Formula  Space group  Case  Functional  Remark  Result  expt.
LiPAsN  I212121  -  r2SCAN  -  theoretical density 3.649 g/cm^3; mean nearest-neighbour distance 2.002 Å; lattice constant a 4.905 Å; b-axis lattice constant 5.620 Å; cell parameter along the c axis 8.378 Å; mean bond length between the Li site and its 6 nearest neighbours 2.496 Å  -
Al₅Pt₃  No. 12  -  EAM (force field)  doubtful: it relaxed to a cell whose proportions differ from the given one's by over 8%; without LO-TO splitting  maximum zone-center phonon frequency (no LO-TO splitting) 319 cm-1  -
In₃RbI₄  No. 65  -  PBEsol  -  θD from the mean sound velocity 111.2 K  -
Zn₃Be₂S₄Te  No. 160  -  M08-SO  -  computed bandgap 4.1 eV  -
half-Heusler TiNiGe  F-43m  -  LDA  without LO-TO splitting  maximum zone-center phonon frequency (no LO-TO splitting) 294 cm-1  -
Cr₂TaZrC₄  No. 166  -  PET-OMat-S (machine-learned potential)  -  elastic stiffness constant C44 150.6 GPa; isotropic Poisson ratio (VRH) 0.236; speed of sound (longitudinal, polycrystalline) 6.748 km/s; S-wave velocity of the polycrystalline material 3.967 km/s; θD from the mean sound velocity 598.8 K  -
VRh₃As₄  No. 6  -  r²SCAN+SOC  -  electronic DOS in a window of about ±0.2 eV centered on the Fermi energy 0.391 states/eV per atom; largest atomic spin magnetic moment 1.446 μB; highest atom-resolved orbital moment mL in absolute value 0.009 μB  -
cadmium telluride  No. 136  shear strain of +2.25% between the [001] and [110] directions  BLYP  -  direction-averaged hole mass mh (harmonic mean) 0.201 mₑ  unstrained CdTe (zincblende, F-43m): hole mass = 0.66 m_e (77 K)